1. self-trapped holes (a peroxide at charge +2) in amorphous InGaZnO4 of low density (4.75 g/cm³), on atoms within a few Å of an O site at the top of the valence band, originally bonded to Zn at 1.91 Å, Zn at 1.98 Å, In at 2.06 Å: DD-PBE0 (remark: a learned potential made the glass; not checked against measurements, and a related check on crystals missed; a single hole may be bound too weakly; one site in one model) effective correlation energy U 0.26 eV